Computed values

With PBEsol, we obtain for the (101) face of tetragonal EuRu$_{2}$As$_{2}$ (I4/mmm, #139) (thickness t = 3.9 Å) a work function Φ of 4.5 eV. With r2SCAN, we obtain for the (101) face of tetragonal Y$_{5}$Sn$_{3}$ (I4/mcm, #140) (thickness t = 8.1 Å) a work function Φ of 3.3 eV. With BLYP, we obtain for the (100) face of orthorhombic Hf$_{2}$Ga$_{2}$Al (Fdd2, #43) (thickness t = 9.3 Å) a work function Φ of 3.4 eV. With PBEsol, we obtain for a (110) thin film of Ba$_{2}$Zn (ca. 12 Å thick, outermost barium exchanged for strontium) a work function Φ of 2.7 eV. Calculations on the (11-20) surface of Sc4GaAlN2 (P-6m2) (6.4 Å film) with PBEsol yield a work function Φ of 2.9 eV. Calculations on the (100) surface of Hf3Al2 (P42/mnm) (7.5 Å film) with HISS yield a work function Φ of 3.8 eV. Calculations on the (110) face of orthorhombic Y$_{3}$RhPd$_{2}$InSn$_{2}$ (Amm2, #38) (thickness t = 7.1 Å) with SOGGA yield a work function Φ of 3.5 eV. With PBEsol, we obtain for the (11$\bar{2}$0) face of rhombohedral Ag$_{6}$Cu (R$\bar{3}$, #148) (thickness t = 3.7 Å) a work function Φ of 4.5 eV. With HSE06, we obtain for the (100) face of tetragonal MoPt$_{3}$ (I4/mmm, #139) (thickness t = 5.8 Å) (remark: doubtful) a work function Φ of 5.1 eV. Calculations on the (010) face of monoclinic Ti$_{4}$MoBi (C2/m, #12) (thickness t = 6.8 Å) with r²SCAN+SOC yield a work function Φ of 3.4 eV. Calculations on a (110) thin film of Sc$_{2}$HfCu (~9 Å thick, indexed on the ordered crystal's axes, outermost Cu replaced by Ag) with r2SCAN yield a work function Φ of 3.5 eV. With HSE06, we obtain for a (110) film of IrPtGe4 (about 8 Å thick, with Pd for the outermost Ir) a work function Φ of 4.8 eV. Calculations on the (11$\bar{2}$0) face of trigonal TaWMo$_{2}$P$_{4}$ (P3m1, #156) (thickness t = 6.4 Å) with r²SCAN+SOC yield a work function Φ of 4.5 eV. Calculations on the (11$\bar{2}$0) face of hexagonal Ta$_{2}$MoN$_{3}$ (P$\bar{6}$m2, #187) (thickness t = 4.4 Å) with PBEsol yield a work function Φ of 4.1 eV. With PBEsol, we obtain for the (110) surface of Cu8Al (I4/mmm) (10.8 Å film) a work function Φ of 4.6 eV. Calculations on a (100) thin film of HfPt$_{2}$Cu (t$_{film}$ ≈ 8 Å, surface ∥ parent {110}_tet, Zn replacing the outermost Cu) with PBEsol yield a work function Φ of 4.7 eV. Calculations on the (010) face of monoclinic Y$_{6}$BiSe$_{5}$ (C2/m, #12) (thickness t = 12.3 Å) with PBEsol yield a work function Φ of 2.8 eV. With r2SCAN, we obtain for the (11$\bar{2}$0) face of rhombohedral CaPtAl$_{2}$ (R3m, #160) (thickness t = 10.8 Å) a work function Φ of 4.0 eV. With r2SCAN, we obtain for a (100) film of MoCo2Pt (about 7 Å thick, with Ni for the outermost Co) (remark: doubtful) a work function Φ of 5.0 eV. Calculations on the (100) face of tetragonal ZrIn$_{3}$ (I4/mmm, #139) (thickness t = 4.2 Å) with HSE06 yield a work function Φ of 3.9 eV. With PBEsol, we obtain for the (110) face of cubic CuSn$_{2}$ (Fm$\bar{3}$m, #225) (thickness t = 11.3 Å) a work function Φ of 4.3 eV. Calculations on a (001) thin film of CrPd$_{4}$ (roughly 8 angstroms thick) with TM (remark: not the ground state) yield a work function Φ of 4.8 eV. With r2SCAN, we obtain for the (100) face of tetragonal ZrMoN (P4/nmm, #129) (thickness t = 6.4 Å) a work function Φ of 3.3 eV. With r2SCAN, we obtain for the (11$\bar{2}$0) face of rhombohedral Hf$_{2}$WTiC$_{4}$ (R3m, #160) (thickness t = 6.3 Å) a work function Φ of 3.5 eV.